Simulation summary

At the HSE06 level, L12 Ni$_3$Cr (Pm$\bar{3}$m, cubic) (remark: doubtful: the cell isn't fully relaxed) shows a net magnetization of 0.59 μ_B/atom.
According to HSE06, RhFeF$_6$ (R$\bar{3}$, rhombohedral) has a net magnetization of 0.62 μ_B/atom.
At the LDA level, L12 Fe$_3$Ge ([111] axis strained uniaxially by -2%) shows a net magnetization of 1.54 μ_B/atom. In the lab, unstrained Fe3Ge (cubic L1_2 (ε1), Pm-3m) shows a saturation moment per atom of 1.65 μB (0 K).
At the PBEsol level, PtFe$_7$ (Im$\bar{3}$m, cubic) (lattice fixed to that of Fe$_7$Ni) shows a net magnetization of 2.14 μ_B/atom.
At the PBEsol+SOC level, AgCoV$_4$ (P4/mmm, tetragonal) (lattice fixed to that of Ti$_4$CoAg) shows a net magnetization of 0.50 μ_B/atom.
At the LAK level, MnFr$_2$Cl$_6$ (Fm$\bar{3}$m, cubic) shows a net magnetization of 0.33 μ_B/atom.
At the LDA+SOC level, Cu$_2$Rh (Fd$\bar{3}$m, cubic) shows a net magnetization of 0.16 μ_B/atom.
According to M06-SX, MnSrCs$_2$I$_2$Br$_4$ (I4/mmm, tetragonal) has a net magnetization of 0.50 μ_B/atom.
At the r2SCAN+rVV10 level, MoV$_2$TiO$_6$ (R3, rhombohedral) ((11$\bar{2}$0) biaxial strain, ε$_∥$ = +2.4%, ε$_⊥$ = 0) (remark: doubtful) shows a net magnetization of 0.20 μ_B/atom.
At the PBEsol level, PdNiF6 (R-3) shows a net magnetization of 0.25 μ_B/atom. As measured, it has a saturation moment per atom of 0.177 μB (LiSbF6 type, 4.2 K, magnetization vs 1/H).
At the PBEsol+SOC level, MnW$_3$Ta$_2$ (R$\bar{3}$m, rhombohedral) shows a net magnetization of 0.17 μ_B/atom.
At the vdW-DF-cx level, Ti3WAu2 (P4/mmm) (remark: doubtful) shows a net magnetization of 0.15 μ_B/atom.
At the PBEsol level, Au$_2$Ti (I4/mmm, tetragonal) ([100] axis strained uniaxially by +0.8%) shows a net magnetization of 0.09 μ_B/atom.
According to r2SCAN50, Mn$_2$SrNAs (Cmcm, orthorhombic) has a net magnetization of 0.00 μ_B/atom.
At the PBEsol+SOC level, PbMnBr2I2 (C2/m) shows a net magnetization of 0.83 μ_B/atom.
According to LDA (VWN), PtCo$_2$Ti (P4/mmm, tetragonal) ((001) biaxial strain, ε = -0.75%) has a net magnetization of 0.43 μ_B/atom.
At the MS-PBEl level, Mn2FeCoNi8 (Fmmm) (remark: not the ground state) shows a net magnetization of 1.42 μ_B/atom.
According to PBEsol+SOC, VNbHfN$_3$ (P312, trigonal) has a net magnetization of 0.15 μ_B/atom.
At the HSE06 level, Sn$_4$Fe$_2$RuIrSr$_2$ (C222, orthorhombic) (lattice fixed to that of Sr$_2$IrRuFe$_2$Ge$_4$) shows a net magnetization of 0.58 μ_B/atom.
At the r²SCAN level, MAX-phase GaMn$_2$C shows a net magnetization of 1.22 μ_B/atom.
At the WC level, Au$_2$Mn (I4/mmm, tetragonal) shows a net magnetization of 1.34 μ_B/atom. Experiment gives it a saturation moment per atom of 1.16 μB (tetragonal, in a saturating field, field-induced ferromagnetic state, extrapolated to infinite field and 0 K, magnetization).
At the r2SCAN+D3(BJ)-ATM level, VZrS3Se (Cm) shows a net magnetization of 0.17 μ_B/atom.
According to MGGAC, Co3Si (Pm-3m) has a net magnetization of 1.20 μ_B/atom.
According to rev-vdW-DF2, CaFe2Al3 (P4/mmm) has a net magnetization of 0.18 μ_B/atom.